| crystal | space group | theory | calculated band gap [eV] |
|---|---|---|---|
| C2H14F4O5TeZr | P-1, triclinic | optB86b-vdW | 4.17 |